Computed values

At the DFT-HSE06 level, a (11-20) slab of rhombohedral PbCdSSe in #160 (film thickness 6.3 Å) shows a calculated lowest direct bandgap of 2.470 eV.

At the revPBE level, tetragonal sodium tetraselenophosphate in #114 shows a hole conductivity effective mass (directional harmonic mean) of 0.897 mₑ.

At the DFT-PBE level, TiSiN2O in Cm shows a mean O–neighbor distance (2 nearest neighbors) of 1.728 angstrom.

According to DFT-PBE, a (10-10) slab of rhombohedral Li2RhPtGa4 in #166 (film thickness 3.8 Å) has a specific surface energy of 0.9 J/m².